{"formula": "dissociation of adsorbed CH3C(CH)CH3 into adsorbed CH3C(C)CH3 and H on Ni(111)", "xc": "rev-vdW-DF2", "remark": "not checked against measurements", "ΔrE for separately adsorbed species [eV]": -0.42}
{"formula": "an isolated pair of neutral Be and O atoms", "case": "lowest electronic state found, the interaction energy over the bare nuclei's repulsion", "xc": "scalar-relativistic r2SCAN", "remark": "not checked against measurements", "Coulomb screening factor for atoms 0.25 Å apart": 0.279, "Coulomb screening factor for atoms 0.3 Å apart": 0.222, "Coulomb screening factor for atoms 0.35 Å apart": 0.180, "Coulomb screening factor for atoms 0.4 Å apart": 0.149, "Coulomb screening factor for atoms 0.45 Å apart": 0.126, "Coulomb screening factor for atoms 0.5 Å apart": 0.109}
{"formula": "Si-terminated NiSi2(111) with one Si atom in the surface plane replaced by S", "xc": "rev-vdW-DF2", "remark": "this method missed its lab check on pure metals", "incorporation energy of S in place of Si (vs. gaseous H2S less H2 for S, crystalline Si for the removed atom) [eV]": -0.22, "ΔE_seg (this site minus the equivalent site at 4.6 Å depth) [eV]": -1.27}
{"formula": "PdSi", "sg": "Pnma", "case": "off-center C on Si's site", "xc": "DFT-r2SCAN", "remark": "not checked against measurements", "formation energy above that of the most favorable C site, at the Pd-rich extreme where the formation energy of a native defect falls to zero [eV]": 0.24, "formation energy above that of the most favorable C site, at the Si-rich extreme where the formation energy of a native defect falls to zero [eV]": 3.26, "defect formation energy relative to the lowest-energy C site, with chemical potentials halfway between their extremes [eV]": 1.75}